Calculated properties

Mg2HgPb (No. 225); PET-MAD-S 1.6 (machine-learned potential); elastic constant C11 46.01 GPa; elastic constant C12 44.23 GPa; elastic constant C44 -7.68 GPa
K2CdGeSe4 (No. 82); PBEsol (remark: doubtful: the cell is unstable against strain in DFT); elastic constant C11 51.90 GPa; elastic constant C12 19.54 GPa; elastic constant C13 17.13 GPa; elastic constant C33 20.72 GPa; elastic constant C44 9.31 GPa
BaYIn2 (P4/mmm); PET-OMAD-S (machine-learned potential); elastic constant C11 41.19 GPa; elastic constant C12 42.25 GPa; elastic constant C13 28.17 GPa; elastic constant C33 68.67 GPa; elastic constant C44 27.20 GPa
Ta2SiC (No. 166); PBEsol (remark: doubtful: the cell is unstable against strain in DFT); elastic constant C11 287.1 GPa; elastic constant C12 167.4 GPa; elastic constant C13 185.1 GPa; elastic constant C33 275.7 GPa; elastic constant C44 -42.33 GPa
Cd2PbS2Te (No. 119); SevenNet-l3i5 (machine-learned potential) (remark: doubtful: the cell is unstable against strain in DFT); elastic constant C11 55.15 GPa; elastic constant C12 28.27 GPa; elastic constant C13 36.51 GPa; elastic constant C33 48.75 GPa; elastic constant C44 -10.53 GPa
Pt2Ni4AlGe5 (No. 139); PET-OMat-S (machine-learned potential); elastic constant C11 125.4 GPa; elastic constant C12 130.8 GPa; elastic constant C13 117.1 GPa; elastic constant C33 122.1 GPa; elastic constant C44 -17.97 GPa
CsNbCl6 (R-3m); PET-MAD-S 1.6 (machine-learned potential); elastic constant C11 16.68 GPa; elastic constant C12 9.24 GPa; elastic constant C13 5.05 GPa; elastic constant C33 24.88 GPa; elastic constant C44 -0.80 GPa
RbICl2 (P63/mmc); PET-OMAD-S+D3(BJ) (machine-learned potential); elastic constant C11 7.86 GPa; elastic constant C12 13.80 GPa; elastic constant C13 10.39 GPa; elastic constant C33 26.84 GPa; elastic constant C44 -15.37 GPa
Mg2HgSn (No. 225); BLYP; elastic constant C11 54.24 GPa; elastic constant C12 12.24 GPa; elastic constant C44 -5.13 GPa
InB3AsSb3 (No. 156); PET-MAD-S 1.6 (machine-learned potential); elastic constant C11 157.4 GPa; elastic constant C12 54.67 GPa; elastic constant C13 13.79 GPa; elastic constant C33 39.19 GPa; elastic constant C44 -7.46 GPa
Pt4Sb (No. 87); PBEsol (remark: doubtful: the cell is unstable against strain in DFT); elastic constant C11 248.0 GPa; elastic constant C12 233.1 GPa; elastic constant C13 187.0 GPa; elastic constant C33 248.2 GPa; elastic constant C44 12.82 GPa
Na3HgF6 (No. 146); PBEsol; elastic constant C11 52.91 GPa; elastic constant C12 46.92 GPa; elastic constant C13 29.86 GPa; elastic constant C33 48.18 GPa; elastic constant C44 7.04 GPa
Ba2ScBiO6 (No. 148); MACE-MPA-0+D3(BJ) (machine-learned potential) (remark: doubtful: the cell is unstable against strain in DFT); elastic constant C11 119.2 GPa; elastic constant C12 177.9 GPa; elastic constant C13 77.39 GPa; elastic constant C33 215.5 GPa; elastic constant C44 50.05 GPa
KRhS2 (No. 166); MACE-MPA-0 (machine-learned potential) (remark: doubtful: the cell is unstable against strain in DFT); elastic constant C11 90.22 GPa; elastic constant C12 24.36 GPa; elastic constant C13 22.78 GPa; elastic constant C33 127.5 GPa; elastic constant C44 -12.81 GPa
SiPtO4 (No. 109); SevenNet-l3i5 (machine-learned potential) (remark: doubtful: the cell is unstable against strain in DFT); elastic constant C11 430.7 GPa; elastic constant C12 37.68 GPa; elastic constant C13 163.2 GPa; elastic constant C33 586.5 GPa; elastic constant C44 126.3 GPa
TiV2Ru (No. 216); SevenNet-0 (machine-learned potential); elastic constant C11 239.8 GPa; elastic constant C12 158.5 GPa; elastic constant C44 -28.08 GPa
Fr4ClBr3 (No. 221); PET-MAD-S 1.6 (machine-learned potential); elastic constant C11 19.20 GPa; elastic constant C12 6.19 GPa; elastic constant C44 -4.03 GPa
CsRb2MnO4 (No. 82); HISS; elastic constant C11 45.39 GPa; elastic constant C12 22.52 GPa; elastic constant C13 29.59 GPa; elastic constant C33 47.07 GPa; elastic constant C44 -30.06 GPa; largest spin moment on one atom 1.688 μB
Cu2AlSi (Fm-3m); SevenNet-l3i5 (machine-learned potential) (remark: doubtful: the cell is unstable against strain in DFT); elastic constant C11 105.0 GPa; elastic constant C12 129.9 GPa; elastic constant C44 17.64 GPa
TiCu2Pt2 (I4/mmm); PBEsol (remark: doubtful: the cell is unstable against strain in DFT); elastic constant C11 166.4 GPa; elastic constant C12 229.4 GPa; elastic constant C13 171.6 GPa; elastic constant C33 361.1 GPa; elastic constant C44 99.07 GPa
In3Ga (Pm-3m); BEEF-vdW (remark: doubtful: the cell is unstable against strain in DFT); elastic constant C11 28.45 GPa; elastic constant C12 32.31 GPa; elastic constant C44 6.90 GPa
Au6TeO6 (No. 148); MACE-MPA-0 (machine-learned potential); elastic constant C11 81.34 GPa; elastic constant C12 32.74 GPa; elastic constant C13 43.50 GPa; elastic constant C33 69.61 GPa; elastic constant C44 10.50 GPa
Mn2FeGe (F-43m); HSE06 (remark: doubtful); elastic constant C11 -24.71 GPa; elastic constant C12 86.12 GPa; elastic constant C44 -68.44 GPa
ZrTaHf2 (No. 225); PET-OMAD-S (machine-learned potential); elastic constant C11 89.20 GPa; elastic constant C12 112.2 GPa; elastic constant C44 29.90 GPa
AgBSe2 (No. 122); PET-MAD-S 1.6 (machine-learned potential) (remark: doubtful: the cell is unstable against strain in DFT); elastic constant C11 109.1 GPa; elastic constant C12 61.16 GPa; elastic constant C13 61.29 GPa; elastic constant C33 76.53 GPa; elastic constant C44 -5.98 GPa
Ti3RuCN3 (No. 160); PBEsol (remark: doubtful: the cell is unstable against strain in DFT); elastic constant C11 411.5 GPa; elastic constant C12 204.3 GPa; elastic constant C13 167.7 GPa; elastic constant C33 373.2 GPa; elastic constant C44 -32.20 GPa
PbTiO3 (No. 161); PBEsol (remark: doubtful: the cell is unstable against strain in DFT); elastic constant C11 258.9 GPa; elastic constant C12 97.21 GPa; elastic constant C13 59.42 GPa; elastic constant C33 199.2 GPa; elastic constant C44 -45.42 GPa
ScZrGe4 (No. 216); MACE-MPA-0 (machine-learned potential) (remark: doubtful: the cell is unstable against strain in DFT); elastic constant C11 83.47 GPa; elastic constant C12 98.44 GPa; elastic constant C44 3.51 GPa
LiNbS3 (No. 161); PBEsol (remark: doubtful: the cell is unstable against strain in DFT); elastic constant C11 49.73 GPa; elastic constant C12 69.58 GPa; elastic constant C13 36.19 GPa; elastic constant C33 93.17 GPa; elastic constant C44 -91.71 GPa
RhPt2Ga2 (No. 164); SevenNet-l3i5 (machine-learned potential); elastic constant C11 215.9 GPa; elastic constant C12 156.5 GPa; elastic constant C13 137.4 GPa; elastic constant C33 226.4 GPa; elastic constant C44 7.62 GPa
Pb2C (No. 119); PBEsol (remark: doubtful: the cell is unstable against strain in DFT); elastic constant C11 94.58 GPa; elastic constant C12 20.39 GPa; elastic constant C13 45.42 GPa; elastic constant C33 97.51 GPa; elastic constant C44 -53.53 GPa
RuZnGaAl (No. 216); HSE06 (remark: doubtful: the cell is unstable against strain in DFT); elastic constant C11 115.1 GPa; elastic constant C12 177.0 GPa; elastic constant C44 79.34 GPa